Simulation summary

PBEsol on HSE06 geometries gives Ca incorporated on the Ga sublattice paired with Fe incorporated on the Ga sublattice in wurtzite gallium(III) nitride (charge -1, spin 5/2, about Cs symmetry, nucleus: Ga with 4 N at 1.89 to 1.97 Å, 3.29 Å from the atom with the most spin, mean of 2 alike) a nuclear quadrupole coupling constant (NQCC) of gallium-69 of -10.9 MHz and a Voronoi spin population of the atom of 0.012 electrons.

r2SCAN on HSE06 geometries gives Li incorporated on the Ga sublattice paired with Zr incorporated on the Ga sublattice in beta-gallium(III) oxide (charge 0, spin 1/2, on the Ga site with 4 O at a mean 1.84 Å and the Ga site with 6 O at a mean 2.00 Å, about C1 symmetry, nucleus: Ga with 4 O at 1.81 to 1.89 Å, 1.89 Å from the atom with the most spin) a nuclear quadrupole coupling constant (NQCC) of gallium-69 of -22.2 MHz and a Voronoi spin population of the atom of -0.006 electrons.